Computed values

1. monoclinic SrCa$_2$Cu$_2$ (Cc), neutral calcium-site vacancy (3-fold site), 30-atom cell, from the pure elements: vdW-DF2 (remark: doubtful: it includes the strain energy of another functional's geometry) E$_{form}$ 1.00 eV
2. AuAgSb (F-43m), neutral C interstitial, 24-atom cell: r2SCAN N(E) within ~0.4 eV of E$_F$ 0.350 states/eV per atom
3. (010)-oriented orthorhombic FrLi$_2$As surface (Pmmn), 17.6 Å film: TM (remark: doubtful: it includes the strain energy of another functional's geometry) surface energy σ 0.41 J/m2
4. trigonal CuGa$_3$Ge (P3$_1$21): r2SCAN formation enthalpy 0.05 eV atom⁻¹